Crystal  Symmetry  Functional  Energy relative to the WC-type phase [meV atom⁻¹]
MoP  Fm-3m  RPA@r²SCAN  672.6